Simulation summary

r2SCAN meta-GGA predicts that S_Al at the Σ5 (210)[001] STGB in L1₂ Al3Sc (Al-site substitution, d = 0.4 Å from the GB plane, GB area per solute 1.12 nm²) (remark: not checked against measurements; the solute relaxes over 1 Å off that site) has an E_seg relative to a substitutional site in bulk Al3Sc (negative if bound) of -0.40 eV. r2SCAN meta-GGA gives Al substituting for Sc at the metastable form of the coincidence interface of Al3Sc(111) with N-terminated wurtzite AlN(000-1) (Sc-site antisite (1.1 Å from the interface plane, one per 1.16 nm²), 4:13 commensurate cells, misorientation 13.9°, AlN strains 3.2% and 3.2%) (remark: not checked against measurements; an idealized interface, with no sites tried inside the AlN; the clean interface may be only metastable) an E_seg relative to a substitutional site in bulk Al3Sc (negative if bound) of -2.12 eV. RPBE+D4 gives Si substituting for Sc at the coincidence interface of Al3Sc(111) with two sheets of graphene (0.87 nm² per solute atom, 3:16 coincidence of surface unit cells, 30° in-plane rotation, strain in graphene of 1.8% and 1.8%) (remark: not checked against measurements; an idealized interface, with no sites tried inside the graphene; the solute relaxes over 1 Å off that site) a lowest segregation energy, referenced to a substitutional site in bulk Al3Sc (negative values favour segregation) of -0.41 eV. DFT (PBEsol) gives Al substituting for Sc at the coincidence interface of Al3Sc(111) with Ru(0001) (one antisite atom per 0.87 nm², matched at 3:13 surface cells, rotated by 16.1°, Ru strained by 2.7% and 2.7%) (remark: not checked against measurements; an idealized interface, with no sites tried inside the Ru) a lowest segregation energy, referenced to a substitutional site in bulk Al3Sc (negative values favour segregation) of -1.34 eV. r2SCAN meta-GGA predicts that Si substituting for Sc at the coincidence interface of Al3Sc(111) with N-terminated WC-type TaN(0001) (substituting on the most open Sc site, one solute atom per 0.87 nm², matched at 1:4 surface cells, rotated by 0°, TaN strained by -1.6% and -1.6%) (remark: not checked against measurements; an idealized interface, with no sites tried inside the TaN) has an E_seg relative to a substitutional site in bulk Al3Sc (negative if bound) of -0.73 eV. DFT (PBEsol) predicts that S_Al substitutional defect at the coincidence-site interface of Al3Sc(111) and TiN(111), the latter N-terminated (Γ = 1/0.87 atoms/nm², 1:4 interface supercell, twisted by 0°, TiN lattice strained -3.4% and -3.4%) (remark: not checked against measurements; an idealized interface, with no sites tried inside the TiN) has a lowest segregation energy, referenced to a substitutional site in bulk Al3Sc (negative values favour segregation) of -0.17 eV. r2SCAN meta-GGA gives Sc_Al at the Al3Sc(111)/α-quartz SiO2(0001) coincidence interface with O-terminated SiO2 (antisite coverage of 1 per 0.87 nm², lattice matching 3:4 (surface cells), θ = 30°, ε(SiO2) = 1.7%, 1.7%) (remark: not checked against measurements; an idealized interface, with no sites tried inside the SiO2; the partner has distorted; a lower structure may exist) a lowest segregation energy, referenced to a substitutional site in bulk Al3Sc (negative values favour segregation) of -2.00 eV. DFT (PBEsol) predicts that S substituting for Al at the coincidence interface of Al3Sc(111) with Si-terminated 3C-SiC(111) (Γ = 1/1.16 atoms/nm², 4:13 interface supercell, twisted by 13.9°, SiC lattice strained 4.1% and 4.1%) (remark: not checked against measurements; an idealized interface, with no sites tried inside the SiC) has a lowest segregation energy, referenced to a substitutional site in bulk Al3Sc (negative values favour segregation) of -1.41 eV.